Calculated properties

AlB₄Cu (P6/mmm, No. 191) / r2SCAN / crystallographic density D_x: 4.40 g/cm3 / formation energy with respect to competing phases: 175 meV atom⁻¹ / cohesive energy per atom: 5.29 eV atom⁻¹ / Fermi-level density of states: 0.14 per eV per atom
Rb3SbS3 (P213) / HSEsol / mean atomic volume: 33 Å^3/atom
Mg₂N₃Nb (C2/c, No. 15) / HSE06 / magnetic moment: 0.0 μB per atom
As₇Sb (P1, No. 1) / r2SCAN / mean atomic volume: 25 Å^3/atom
BaEr2NiO5 (Immm) / PBE / crystallographic density D_x: 8.29 g/cm3 / formation energy with respect to competing phases: 93 meV atom⁻¹
BaHgSe₂ (Amm2, No. 38) / r²SCAN+rVV10 / magnetic moment: 0.0 μB per atom
CoV₃Zr₂ (P6₃/mmc, No. 194) / PBE / mean atomic volume: 16 Å^3/atom
HV₂ (I4̄2d, No. 122) / r2SCAN / magnetic moment: 0.0 μB per atom
GeOSc₃ (Pm3̄m, No. 221) / PBE / E_form: -1.5 eV atom⁻¹
Li4SiO4 (Cm) / r2SCAN / mean atomic volume: 9 Å^3/atom
BaPo (F4̄3m, No. 216) / HSEsol / E_form: -1.5 eV atom⁻¹
F₆Rb₃Sc (Fm3̄m, No. 225) / PBE0 / calculated direct band gap: 8.95 eV / crystallographic density D_x: 3.40 g/cm3 / formation energy with respect to competing phases: 29 meV atom⁻¹
Ge₂LiN₃ (Cc, No. 9) / r2SCAN / mean atomic volume: 11 Å^3/atom
IrAsS (Pca21) / r2SCAN / compression modulus: 182 GPa
BaF₄Zn (Cmc2₁, No. 36) / PBE / calculated VBM–CBM gap: 4.6 eV
GaPO4 (Cmm2) / r2SCAN / E_form: -2.3 eV atom⁻¹ [expt.: GaPO4 (trigonal, P3121): formation enthalpy = -1413 kJ/mol]